r2SCAN+rVV10 gives the reaction B-N + H2S → B-SH + H-N of one molecule with one B-N bond in trigonally bonded (sp²) a-BN (in the product state for one representative 1.46 Å B–N bond, attacked B initially coordinated by 3 N, leaving N by 3 B at 121° and 129° to that bond) (remark: the glass is a bond-switching model) a B–N distance (attacked atom to leaving atom) of 2.50 Å, a distance of the molecule's sulfur atom from the attacked boron atom of 1.80 Å, a distance between the attacking molecule's sulfur and the transferring hydrogen of 2.58 Å and an interatomic distance between the departing N and the migrating H of 1.01 Å.